First-principles data

According to RPBE, O migration along the Σ5 (310)[001] symmetric tilt grain boundary in fcc Au (remark: the same calculation in r2SCAN missed its lab check) has a barrier to interstitial diffusion of O along [001] of 0.30 eV and a barrier to interstitial diffusion of O along [1-30] of 0.50 eV.